Calculated properties

According to PBE0-D3(BJ)//ωB97X-D3(BJ), the gas-phase ion-pair formation e⁻ + Ru(NMe2)2 → Ru(NMe2)⁻ + NMe2⁺ (rearranged) + e⁻ (remark: not checked against measurements) has a thermochemical threshold energy at 0 K of 8.08 eV.
According to PBE0-D3(BJ)//ωB97X-D3(BJ), the gas-phase dissociative electron attachment e⁻ + MoCl5(OSiMe3) → MoCl4(OSiMe3) + Cl⁻ (remark: not checked against measurements) has a thermochemical threshold energy at 0 K of -2.19 eV.
According to r2SCAN-D4//ωB97X-D3(BJ), the gas-phase ion-pair formation e⁻ + MgCp(vinyl) → MgCp⁺ + C2H3⁻ + e⁻ (remark: not checked against measurements) has a thermochemical threshold energy at 0 K of 8.96 eV.
According to r2SCAN-D4//ωB97X-D3(BJ), the gas-phase dissociative ionization e⁻ + SbCl3(PMe3) → SbCl2(PMe3) + Cl⁺ + 2 e⁻ (remark: not checked against measurements) has a thermochemical threshold energy at 0 K of 16.38 eV.
According to PBE0-D3(BJ)//ωB97X-D3(BJ), the gas-phase dissociative ionization Ni(OH)(hfac) + e⁻ → Ni(OH) + hfac⁺ (rearranged) + 2 e⁻ (hfac: hexafluoroacetylacetonato) (remark: not checked against measurements) has a thermochemical threshold energy at 0 K of 14.45 eV.
At the r2SCAN-D4//ωB97X-D3(BJ) level, the gas-phase ion-pair formation e⁻ + Cr(C2Me2)(CO)4 → Cr(CO)4⁻ + MeC≡CMe⁺ + e⁻ (C2Me2: 2-butyne) (remark: not checked against measurements) shows a thermochemical threshold energy at 0 K of 9.15 eV.
According to CCSD(T)//ωB97X-D3(BJ), the gas-phase dissociative electron attachment e⁻ + GeHEt3 → GeHEt2⁻ + C2H5 (remark: not checked against measurements) has a thermochemical threshold energy at 0 K of 1.92 eV.
At the ωB97M-V//ωB97X-D3(BJ) level, the gas-phase dissociative ionization e⁻ + Hf(NH2)2(NMe2)2 → Hf(NH2)2(NMe2) + NMe2⁺ (rearranged) + 2 e⁻ (remark: not checked against measurements) shows a thermochemical threshold energy at 0 K of 9.84 eV.
According to CCSD(T)//ωB97X-D3(BJ), the gas-phase dissociative ionization e⁻ + AlMe2(NEt2) → AlMe(NEt2) + CH3⁺ + 2 e⁻ (remark: not checked against measurements) has a thermochemical threshold energy at 0 K of 13.39 eV.
At the PBE0-D3(BJ)//ωB97X-D3(BJ) level, the gas-phase dissociative ionization e⁻ + PtCpMe3 → PtMe3⁺ + Cp + 2 e⁻ (remark: not checked against measurements) shows a thermochemical threshold energy at 0 K of 9.65 eV.
At the PBE0-D3(BJ)//ωB97X-D3(BJ) level, the gas-phase dissociative ionization e⁻ + Sc(NH2)(OiPr)2 → Sc(NH2)(OiPr) + OiPr⁺ (rearranged) + 2 e⁻ (remark: not checked against measurements) shows a thermochemical threshold energy at 0 K of 10.53 eV.
According to ωB97M-V//ωB97X-D3(BJ), the gas-phase dissociative ionization e⁻ + TiCl2(NMe2) → TiCl2 + NMe2⁺ (rearranged) + 2 e⁻ (remark: not checked against measurements; unsure, as CCSD(T) disagrees) has a thermochemical threshold energy at 0 K of 9.10 eV.
At the CCSD(T)//ωB97X-D3(BJ) level, the gas-phase dissociative ionization e⁻ + ScH(iPr)2 → Sc(iPr)2⁺ (rearranged) + H + 2 e⁻ (remark: not checked against measurements) shows a thermochemical threshold energy at 0 K of 8.15 eV.
At the CCSD(T)//ωB97X-D3(BJ) level, the formation of the CrOF3⁺/F⁻ ion pair in electron collisions with free CrOF4 molecules (remark: not checked against measurements; some of this molecule's thresholds have a large triples correction) shows a thermochemical threshold energy at 0 K of 9.53 eV.
According to r2SCAN-D4//ωB97X-D3(BJ), the gas-phase dissociative ionization e⁻ + Ti(NHtBu)(OMe)3 → Ti(OMe)3⁺ + NHtBu + 2 e⁻ (remark: not checked against measurements) has a thermochemical threshold energy at 0 K of 9.72 eV.
At the B2GP-PLYP-D3(BJ)//ωB97X-D3(BJ) level, the gas-phase dissociative ionization e⁻ + AsH2(hmds) → AsH(hmds) + H⁺ + 2 e⁻ (hmds: bis(trimethylsilyl)amido) (remark: not checked against measurements) shows a thermochemical threshold energy at 0 K of 16.34 eV.